Within r2SCAN ΔSCF on r2SCAN+rVV10 geometries, an N atom (in C6H19N3Sb; bonded to 2 C and Sb; accepting an H bond from O) of reacted Sb(NMe2)3 (turned into C6H19N3Sb (with H from the slab, on O)) on α-cristobalite SiO2(101) with 4.9 Q³ silanols/nm² (0.61 nm⁻² coverage) (remark: not checked against measurements; other products may be lower) is found to have an initial-state part of the N 1s shift (relative to N bonded to 2 C and Sb in gaseous Sb(NMe2)3) of 1.32 eV.
layered hexagonal (held flat) GaN with Dy on 25% of the cation sites (stress-free, one quasi-random Ga36Dy12N48 cell) was studied in r2SCAN+rVV10, where its mean Bader charge of Ga equals 1.64 e, its mean Bader charge of Dy equals 1.90 e and its mean Bader charge of N equals -1.71 e.
Within r2SCAN+rVV10, polar orthorhombic (Pca21) ZrO2 with Tb on 6.25% of the cation sites and compensating vacancies on 1.56% of the O sites (fully relaxed, single Zr30Tb2O63 SQS) is found to have an effective coordination number of Tb of 6.9, a mean bond length of Tb of 2.311 Å, an effective coordination number of Zr of 6.6, a mean bond length of Zr of 2.143 Å, an effective coordination number of O of 3.4 and a mean bond length of O of 2.148 Å.
the reaction SnF4(PH3)(g) + e⁻ → SnF3(PH3)⁺(g) + F(g) + 2e⁻ was studied in ωB97M-V//ωB97X-D3(BJ) (remark: not checked against measurements), where its thermochemical threshold energy at 0 K equals 12.37 eV.
gaseous ZrHCl (name: chlorohydridozirconium) was studied in ωB97X-D3(BJ), where its Zr-H distance equals 1.874 Å, its Zr-Cl distance equals 2.346 Å and its Cl-Zr-H angle equals 126 degrees.
K interstitial in a-Zr2Al2O7 (net charge +1, Fermi energy at midgap, cell average over ground-state sites) was studied in r2SCAN+rVV10 on r2SCAN geometries (remark: not checked against measurements; a learned potential made the glass), where its solution energy (against bulk K) equals -0.95 eV and its solution energy (against a free K atom) equals -1.87 eV.
The Cu interstitial in c-BN (charge state -1) was studied in r2SCAN + T-matrix (remark: not checked against measurements; the defect's scattering is probably a little low; a weak resonance can come from the cell's size), where its resonant phonon-scattering frequency equals 5.4 THz.
Within B2GP-PLYP-D3(BJ)//ωB97X-D3(BJ), the formation of the CF3CFCN⁺/F⁻ ion pair in electron collisions with free C2F5CN molecules (parent molecule: pentafluoropropionitrile) (remark: not checked against measurements) is found to have a thermochemical threshold energy at 0 K of 11.32 eV.